Calculated properties

DD-RSH-CAM predicts that a tin dopant on an indium site in ordered In₀.₇₅Al₀.₂₅As [P-43m, No. 215] (an ordered alloy) (remark: this method missed its lab check) has a highest stable charge of 1 e and a lowest stable charge of 0.00 e.
RPBE//rev-vdW-DF2 gives the reaction NH2* → NH* + H* on W(110) an activation barrier from the adsorbed reactant of 0.66 eV.
LAK on r²SCAN geometries predicts that an O atom (bonded to 2 Ga and 1 Zn; to 2 Ga without the defect; 2.29 Å from the defect) at an O vacancy holding one H (charge +1; as H on metal; the missing O was bonded to 1 Ga and 3 Zn; nearest metals Zn at 1.7 Å, Zn at 1.8 Å, Zn at 2.6 Å, Ga at 3.2 Å and Ga at 3.2 Å) in a-GaZnO (Ga:Zn = 1:1) (remark: such values missed their lab check; a learned potential made the glass; includes a lasting rearrangement of the glass) has a quadrupole coupling C_Q of ¹⁷O of 5.24 MHz.
r²SCAN+rVV10//rev-vdW-DF2 gives loss of one F atom from adsorbed SiF₂I₂ to the surface, forming SiFI₂* and F*, on Si-terminated Mo₃Si(110) (remark: not checked against measurements) a reaction energy (each species adsorbed separately) of -0.27 eV.
rev-vdW-DF2 with HSE06 band edges gives Ru on C's site in C [Fd-3m] (with the pure elements as reservoirs) (remark: not converged with the cell's size; not checked against measurements) a formation energy with Fermi level in mid gap of 9.25 eV and a most stable charge with Fermi level in mid gap of 0.00 e.
DFT-r2SCAN predicts that an In atom (bonded to 5 O; 3.66 Å from the defect) at interstitial H (charge +1; as a hydroxyl; nearest metals Zn at 2.3 Å, Zn at 2.5 Å, In at 2.7 Å, Ga at 2.9 Å and Ga at 3.0 Å) in amorphous mixed oxide of indium, gallium and zinc in the atomic proportions 2:2:1 (remark: not checked against measurements; a learned potential made the glass; includes a lasting rearrangement of the glass; without the cell's charged background, about 0.2 eV higher per unit of positive charge; with the core hole its sign may differ) has an initial-state In 1s binding-energy shift (relative to its element's mean in the defect-free film) of 0.09 eV and an initial-state In 1s binding-energy shift (relative to the same atom without the defect) of 0.30 eV.
ωB97X-D3(BJ) predicts that gaseous IrCp(PH3)⁺ (doublet, cation of: (cyclopentadienyl)(phosphine)iridium) has a shortest Ir-C distance (center to ligand) of 2.118 Å, a longest Ir-C distance (center to ligand) of 2.243 Å, a Ir-P distance of 2.285 Å and a Cp-Ir-P angle of 134 degrees.
ωB97M-V//r²SCAN+rVV10 predicts that H2O adsorbed on fluorinated hexagonal La2O3(0001), with 15.0 F per nm² (coverage 0.83 per nm², intact) (remark: not checked against measurements; one of several forms of this termination; the surface is metastable, as it has a lower form; a bond of the surface opens) has an adsorption energy (negative if bound) of -0.79 eV.
r²SCAN+rVV10//rev-vdW-DF2 gives the reaction Co(acac)2(g) + SiHCl3(g) → CoSi(s) + 2/3 CH2CCHCCH(g) + 4/3 C2H4(g) + 4 CO(g) + 2 H2(g) + 3 HCl(g) (acac: acetylacetonate) (remark: this method missed its lab check, putting depositions too far uphill) an electronic reaction energy of 11.62 eV, a reaction free energy with each gas at 1 bar (200 °C) of 4.11 eV, a reaction free energy with each gas at 1 bar (300 °C) of 2.77 eV and a reaction free energy with each gas at 1 bar (400 °C) of 1.44 eV.
r²SCAN ΔSCF on HSE06 geometries gives a Si atom (bonded to 2 O at 1.62 to 1.65 Å, 1 Si at 2.28 Å and 1 Ge at 2.36 Å; 0.9 Å into the Si0.5Ge0.5 from the interface) in a stack of SiO2 on relaxed Si0.5Ge0.5(001) (remark: atoms' shifts narrowly missed their lab check; one small model of the interface; the alloy is an ordered stand-in; the frozen core made Si's shifts 12% too large in test molecules) a core-level Si 2p binding-energy shift (relative to the mean line inside the Si0.5Ge0.5) of 1.49 eV.
r²SCAN+rVV10 gives a pseudomorphic Au overlayer on Rh(111) a biaxial misfit strain (positive if stretched) (against its own fcc (111)) of -7.6 %.
r²SCAN-D4//ωB97X-D3(BJ) gives gaseous SnMe3(SiMe3) (name: trimethyl(trimethylsilyl)tin) (remark: not checked against measurements; the ion is at best metastable) an adiabatic electron affinity of -0.40 eV and an anion vertical detachment energy of 0.62 eV.
RPA@PBEsol//r²SCAN+rVV10 predicts that H₂O on β-Si₃N₄(0001) with surface coverages of 6.0 OH/nm² and 6.0 NH/nm² (coverage 0.67 per nm², intact) (remark: not checked against measurements; the surface is metastable, as it has a lower form) has an adsorption energy (negative if bound) of -0.48 eV.
r²SCAN+rVV10//rev-vdW-DF2 gives the reaction [NiCl2]2(g) + 7/5 Si2H6(g) → Ni2Si(s) + 2/5 SiHCl3(g) + 7/5 SiCl2(g) + 4 H2(g) (remark: this method missed its lab check, putting depositions too far uphill) an electronic reaction energy of -3.89 eV, a reaction free energy with each gas at 1 bar (200 °C) of -5.61 eV, a reaction free energy with each gas at 1 bar (300 °C) of -5.92 eV and a reaction free energy with each gas at 1 bar (400 °C) of -6.24 eV.
RPBE//rev-vdW-DF2 predicts that the reaction Rh(EtCp)(cod)(g) + 9/4 CH3CH2OH(g) → Rh(s) + 9/4 CH2CO(g) + 15/2 C2H4(g) (cod: 1,5-cyclooctadiene) (remark: this method missed its lab check, putting depositions too far uphill) has an electronic reaction energy of 5.38 eV, a reaction free energy with each gas at 1 bar (200 °C) of -0.86 eV, a reaction free energy with each gas at 1 bar (300 °C) of -2.00 eV and a reaction free energy with each gas at 1 bar (400 °C) of -3.12 eV.
r²SCAN+rVV10//rev-vdW-DF2 predicts that the reaction HCl* → Cl* + H* on Al-terminated RuAl(100) precovered with 20.5 O per nm² (1.07 nm² cell) (remark: not checked against measurements; the surface itself rearranges; the layer rearranges into a lower form than its reference; an adsorbed state may be short-lived; the layer has a lower arrangement that the search missed; may include a further rebuilding of the surface) has a reaction energy (each species adsorbed separately) of -1.77 eV.
rev-vdW-DF2 predicts that a single B-for-Si substitution 3.8 Å under the mixed Co–Si termination of CoSi₂(110) (remark: this method missed its lab check on pure metals) has a substitution energy (B taken from gaseous BH3 minus 3/2 H2, Si returned to solid Si) of 0.32 eV.
rev-vdW-DF2 predicts that atomic Al adsorbed on Al-terminated θ-CuAl2(001) precovered with 2.7 dmap per nm² (1.83 nm² cell, dmap: 1-dimethylamino-2-propoxide) (remark: this method missed its lab check on clean surfaces; the surface itself rearranges; the search may have missed a lower arrangement of the layer; the clean surface's cell may differ in width) has a change in adsorption energy from the clean surface (positive if weaker) of 0.24 eV.
ωB97M-V//ωB97X-D3(BJ) gives the gas-phase dissociation Sr(allyl)2 → Sr(allyl) + allyl (remark: not checked against measurements) a bond dissociation energy at 0 K of 2.50 eV.
binary-encounter-Bethe (BEB) theory on Hartree-Fock orbitals with an ωB97M-V threshold predicts that gaseous SrH2 (name: strontium dihydride) (remark: not checked against measurements) has a total electron-impact ionization cross section at 50 eV of 6.69 Å², a total electron-impact ionization cross section at 70 eV of 6.07 Å², a total electron-impact ionization cross section at 100 eV of 5.20 Å², a total electron-impact ionization cross section at 200 eV of 3.47 Å², a total electron-impact ionization cross section at 500 eV of 1.79 Å² and a total electron-impact ionization cross section at 1000 eV of 1.03 Å².
r²SCAN-D4//ωB97X-D3(BJ) predicts that the gas-phase dissociative ionization e⁻ + WF5(NEt2) → WF4(NEt2) + F⁺ + 2 e⁻ (remark: not checked against measurements) has a thermochemical threshold energy at 0 K of 22.36 eV.
HSE06 on r²SCAN geometries predicts that an O atom (bonded to 3 In and 1 Ga; 3.85 Å from the defect) at interstitial H (charge -1; as a hydroxyl; nearest metals Zn at 2.5 Å, Zn at 2.5 Å, In at 2.6 Å, In at 2.9 Å and In at 3.0 Å) in amorphous mixed oxide of indium, gallium and zinc in the atomic proportions 4:2:3 (remark: such values missed their lab check; a learned potential made the glass; it may ionize in a larger cell; metals trap two of the electrons, and in HSE06 such forms are almost never as stable as charge +1) has a quadrupole coupling C_Q of ¹⁷O of 2.99 MHz.
PBE0-D3(BJ)/SMD//B3LYP-D4 predicts that the aqueous cleavage of the Si-O bond of SiH2(OSiH3)-OSiH3 (a cluster model of hydrogen silsesquioxane) by acid hydrolysis with H3O⁺ (3 further explicit waters, etchant at 1 mol/L, associative path) (remark: this method missed its lab check; probably too high, as the hydronium must stay beside the bond) has a Gibbs energy of the reactant complex relative to the separated reactants (25 °C) of 36.7 kJ/mol, a Gibbs energy of the first transition state relative to the separated reactants (Si-O forms and H transfer, 25 °C) of 78.1 kJ/mol, a Gibbs energy of the intermediate relative to the separated reactants (adduct, 25 °C) of 69.5 kJ/mol, a Gibbs energy of the second transition state relative to the separated reactants (Si-O breaks and H transfer, 25 °C) of 79.6 kJ/mol and a Gibbs energy of the product complex relative to the separated reactants (25 °C) of 45.6 kJ/mol.
scalar-relativistic MP2 predicts that an isolated Ru⁰–Pb⁰ atom pair (lowest electronic state found, head-on collision, by centre-of-mass energy) (remark: not checked against measurements; lacks spin-orbit coupling, which matters here) has a distance of closest approach (at 100 eV) of 1.254 Å.